formula	symmetry	method	a-axis lattice constant [Å]	unit-cell parameter c [Å]
V2WMoS8	P3m1	r2SCAN+D3(BJ)	3.168	24.40
K3YCl6	R-3	HSE06	7.843	18.84